{"compound": "CaLu2O4", "space_group": "Fd-3m", "method": "DD-r2SCANH with spin-orbit coupling", "bandgap difference (lowest direct − fundamental, DD-r2SCANH) [eV]": 0.07}
{"compound": "UMn2B2", "space_group": "I4/mmm", "method": "r2SCAN", "V/N [Å³/atom]": 12.3}